First-principles data

Calculations on tetragonal Sr2PdAu3Sb4 (space group #115) with r²SCAN+rVV10 yield a nearest neighbours (Au–Sb) of 2.64 Å, a nearest neighbours (Pd–Sb) of 2.73 Å and a nearest neighbours (Sr–Sb) of 3.53 Å. With DFT-r2SCAN, we obtain for tetragonal Zr4MnIr3 (space group #139) a nearest neighbours (Zr–Ir) of 2.74 Å and a nearest neighbours (Zr–Mn) of 2.87 Å.